ordered Ba0.5Ca0.5ZnGe (P-3m1)
functional: DFT-PBEsol
density of states within about 0.2 eV of the Fermi energy: 0.197 states/eV per atom
isotropic shear modulus μ (Hill approximation): 36.02 GPa
VRH-averaged elastic modulus E: 86.80 GPa
second-order elastic constant C11: 125.8 GPa
second-order elastic constant C12: 24.09 GPa
second-order elastic constant C13: 32.66 GPa

ordered In0.25Al0.75Sb (P3m1), +2% biaxial strain in the (11-20) plane
functional: PBE0
calculated band gap: 1.78 eV

KSiH3 (P21/m)
functional: DFT-PBEsol
CBM effective mass: 0.96 m₀

ordered Hg0.25Zn0.75S0.75Se0.25 (R3m)
functional: DFT-r2SCAN
CBM effective mass: 0.14 m₀

La2Rh (P-3m1)
functional: DFT-HSE06
remark: without LO-TO splitting
highest Γ-point phonon frequency: 133 cm⁻¹

ZrCuIn (F-43m)
functional: GAM
formation energy per atom: 0.20 eV/atom

Mg3Zn3S2Se4 (Cm), +1% uniaxial strain along [010]
functional: DFT-PBEsol
lowest zone-center optical phonon frequency (negative if imaginary): 50.47 cm⁻¹

Al4N3Sb (P3m1), at 3 GPa
functional: TM
density of states within about 0.2 eV of the Fermi energy: 0.158 states/eV per atom

ordered In0.2Al0.8Sb0.2As0.8 (Imm2), +1.5% biaxial strain in the (001) plane, other dimensions held
functional: sX-LDA
calculated direct gap Eg,dir: 1.127 eV

MgTlF3 fluoroperovskite
functional: DFT-PBEsol
volume per atom: 13.5 Å³ per atom

ordered K0.4Li0.6I (C2/m), +1.8% shear strain between [001] and [010]
functional: DFT-PBEsol
calculated direct gap Eg,dir: 3.865 eV

NbVPt8 (Cmmm)
functional: DFT (LDA)
density of states within about 0.2 eV of the Fermi energy: 1.055 states/eV per atom

MgSnN2 (Cm)
functional: SevenNet-l3i5+D3(BJ) (machine-learned potential)
remark: without LO-TO splitting
highest Γ-point phonon frequency: 650 cm⁻¹

ordered Hg0.5Zn0.5Te (R3m)
functional: MACE-MPA-0 (machine-learned potential)
lowest zone-center optical phonon frequency (negative if imaginary): 22.36 cm⁻¹

ordered Hf0.5Zr0.25Ti0.25O2 (Cmmm)
functional: DFT-HSE06
calculated band gap: 4.29 eV

YLiSSe (Cmm2)
functional: DFT-HSE06
formation energy per atom: -1.96 eV/atom